r2SCAN predicts that SmInS3 (Pnma) has an energy of formation of -1.52 eV/atom. r2SCAN predicts that orthorhombic MgNiGa<sub>4</sub> (Cmcm) has an energy of formation of -0.22 eV/atom. r2SCAN predicts that orthorhombic Mn<sub>3</sub>Fe<sub>5</sub> (Cmmm) has an energy of formation of 0.08 eV/atom. r2SCAN gives orthorhombic CuRuO<sub>4</sub> (Pnc2) an energy of formation of -0.85 eV/atom. HSE06 predicts that cubic InAl<sub>3</sub>As<sub>4</sub> (P-43m) has an energy of formation of -0.54 eV/atom. r2SCAN+rVV10 gives cubic Zn<sub>8</sub>Te<sub>7</sub>S (F-43m) an energy of formation of -0.56 eV/atom. LDA predicts that orthorhombic Ca<sub>2</sub>Pd<sub>2</sub>Si (Fdd2) has an energy of formation of -0.85 eV/atom. r2SCAN predicts that orthorhombic Mg<sub>2</sub>VN<sub>3</sub> (Cmc2<sub>1</sub>) has an energy of formation of -1.16 eV/atom. r2SCAN+rVV10 predicts that monoclinic FeGa<sub>15</sub>Si<sub>8</sub>Te<sub>8</sub> (C2) has an energy of formation of -0.12 eV/atom. r2SCAN+rVV10 gives monoclinic ScGa<sub>7</sub>N<sub>8</sub> (Cm) an energy of formation of -0.83 eV/atom. r2SCAN+rVV10 gives Sb3 Se6 Sm1 (P21/m) an energy of formation of -0.73 eV/atom. r2SCANh gives triclinic PbMg<sub>8</sub>Cd<sub>15</sub>S<sub>24</sub> (P1) an energy of formation of -1.10 eV/atom. r2SCAN predicts that triclinic Zr<sub>48</sub>CrSi<sub>15</sub> (P1) has an energy of formation of -0.54 eV/atom. r2SCAN predicts that hexagonal Hf<sub>2</sub>TiN<sub>3</sub> (P6<sub>3</sub>/mmc) has an energy of formation of -1.79 eV/atom. r2SCAN gives rhombohedral DyTaC<sub>2</sub> (R-3m) an energy of formation of -0.66 eV/atom. r2SCAN predicts that orthorhombic HfVAs (Pnma) has an energy of formation of -0.90 eV/atom.